We ran HSE06 ΔSCF on r2SCAN+rVV10 geometries on a surface Hf atom (bonded to 6 O and H; 1.2 Å below the adsorbate-free surface's top heavy atom) beside intact adsorbed Si2H6 on clean m-HfO₂(001) (areal coverage of 0.95 per square nanometer) (remark: its lab check passed, but had no case like this; the surface is metastable, as it has a lower form; at best metastable, as a reacted form is lower; a bond of the surface opens; less sure for a transition metal in a compound) and found that its Hf 4f7/2 core-level shift with respect to the substrate line is 0.01 eV.